DFT results

In2GaAlSe4 in P3m1, carriers: electrons | PBEsol, with HSE06's band energies | acoustic phonons' share of the electrons' resistance, to the nearest 5%: 20 % | electrons' density-of-states mass on HSE06's bands: 0.17 mₑ
Sr₃BiN in P6₃/mmc, #194 | r²SCAN+rVV10 | volume: 28.6 Å³/atom
MgZnS₂ in I4̄2d, #122, temperature: 300, mass of: Zn, mass: 24.3 | Boltzmann equation in the hybrid HSE06, with Zn's mass set to 24.3 | mean lattice thermal conductivity at 300 K by the Boltzmann equation in HSE06, with one element's mass changed: 31.78 W/(m K) | lattice thermal conductivity in its best direction at 300 K by the Boltzmann equation in HSE06, with one element's mass changed: 32.48 W/(m K) | lattice thermal conductivity in its worst direction at 300 K by the Boltzmann equation in HSE06, with one element's mass changed: 31.43 W/(m K) | ratio of the best direction's lattice thermal conductivity to the worst's at 300 K by the Boltzmann equation in HSE06, with one element's mass changed: 1.03 | mean lattice thermal conductivity with one isotope of each element at 300 K by the Boltzmann equation in HSE06, with one element's mass changed: 33.24 W/(m K) | mean width of the phonons, as a share of their frequency, at 300 K by the Boltzmann equation in HSE06, with one element's mass changed: 0.65 %
Cs₂SrCdBiAs in Pmc2₁, #26 | HSE06 with spin-orbit coupling | excess of the least direct gap over the band gap with spin-orbit coupling in HSE06: 0.00 eV
K₂SnSi₃O₉·H₂O in P2₁/c, #14 | r²SCAN | volume: 13.1 Å³/atom
HgBeTe2 in Pna21, start: r²SCAN | G0W0 from r²SCAN | least direct gap by G0W0 from r2SCAN: 2.16 eV | excess of the least direct gap over the band gap by G0W0 from r2SCAN: 0.00 eV
BaBi₃Ge₃As₅O₂₄ in P3, #143, temperature: 300 | Boltzmann equation in the hybrid HSE06 | mean lattice thermal conductivity at 300 K by the Boltzmann equation in HSE06: 5.89 W/(m K) | lattice thermal conductivity in its worst direction at 300 K by the Boltzmann equation in HSE06: 2.96 W/(m K) | ratio of the best direction's lattice thermal conductivity to the worst's at 300 K by the Boltzmann equation in HSE06: 2.48 | mean width of the phonons, as a share of their frequency, at 300 K by the Boltzmann equation in HSE06: 1.23 % | share of the lattice thermal conductivity that is tunnelling between modes at 300 K by the Boltzmann equation in HSE06: 8.18 %
RaIn₄Te₇ in Pc, #7 | r²SCAN | volume: 39.3 Å³/atom
Fe₂Co₃Al in Cmmm, #65 | r²SCAN | volume: 11.4 Å³/atom
AlSiS3 in Cmc21 | MPB, on r²SCAN with the gap of HSE06 | shortest wavelength at which a waveguide's dispersion is anomalous: 607 nm
FeMoO₃ in R3̄, #148 | HSE06, on the structure from r²SCAN+U, of the electrons alone, at long wavelengths | refractive index: 2.865 | birefringence: 0.308
(201)-oriented Li₅AgSb₂ surface in P4̄m2, #115 | r²SCAN | surface energy: 0.57 J/m2
NiAs-type magnesium telluride | GGA-PBEsol | bulk modulus: 50 GPa
bismuth oxytelluride in C2/m, #12 | r²SCAN | volume: 22.8 Å³/atom
(130)-oriented Ga₂Sn₂O₇ surface in I4/m, #87 | r²SCAN | surface energy: 1.11 J/m2
terbium metaborate in Pca2₁, #29 | HSE (remark: 4f levels left out) | computed least direct gap: 7.45 eV
Ba₃VO₅ in I4/mcm, #140 | r²SCAN+U (remark: the magnetic order is undecided) | net moment: 0.00 μB/atom
MgBe₂O₃ in Cmc2₁, #36 | a fit to the RPA's screening (on r²SCAN's bands) | inverse range of the screening: 1.48 Å⁻¹
Sr2NiO3 in Immm | r²SCAN | bulk modulus: 116 GPa
CaSn₄Te₅ in I4/mmm, #139 | r²SCAN+rVV10 | density: 6.00 g/cm³ | energy above competing phases: 10 meV/atom | cohesive energy: 3.46 eV/atom
rock-salt InSe in Fm-3m | r²SCAN+rVV10 | energy of formation: -0.56 eV/atom; vs experiment: InSe (phase not stated): formation enthalpy -118 kJ/mol (powder, 298.15 K, uncertainty 13 kJ/mol, auxiliary data not documented, oxygen combustion calorimetry)
Ca2Dy2Ti2TaNbO8N4 in P1 | r²SCAN | density: 6.72 g/cm³ | energy above competing phases: 49 meV/atom
Ag₂ScInTe₄ in I4̄2m, #121 | r²SCAN+rVV10 | shear modulus: 8 GPa | Young's modulus: 23 GPa
K₃Mn₂O₈ in R3m, #160 | HSE (remark: the magnetic order is undecided) | net moment: 0.08 μB/atom